DFT results

| Formula | Symmetry | System | Theory | Lattice thermal conductivity along c at 300 K by the Boltzmann equation in r2SCAN+U [W/(m K)] |
|---|---|---|---|---|
| monoclinic Tl5V3O12 | C2/c | temperature: 300 | r2SCAN+U | 0.74 |
| alpha-tin tungstate | - | temperature: 300 | r2SCAN+U | 1.72 |